| Compound | Space group | System | Functional | Typical d<sub>NN</sub>(Ag–Ag) [Å] | Typical interatomic distance from silver to the closest ruthenium atom [Å] | Typical d<sub>NN</sub>(Ru–Ru) [Å] |
|---|---|---|---|---|---|---|
| Ru (elemental ruthenium) | P6<sub>3</sub>/mmc, hexagonal | randomly placed Ag atoms on Ru sites, 3.1 defects per 100 lattice sites | PBEsol | 3.71 | 2.68 | 2.60 |